DFT results

[GGA-PBEsol] ZnCa₂P₂ (space group I4/mmm, #139) (remark: doubtful: the gap is so narrow that the bands may be inverted): directionally averaged hole effective mass (harmonic mean) = 0.382 m0
[GGA-PBEsol] W (space group Im-3m): calculated density = 19.45 g cm⁻³, average distance from each atom to its closest neighbor = 2.732 Å, unit-cell edge length a = 3.154 Å, average distance from W to its 8 nearest neighbors = 2.732 Å; vs measured: density = 19.3 g/cm³ (bcc, wire), a = 3.165 Å (bcc, 298 K)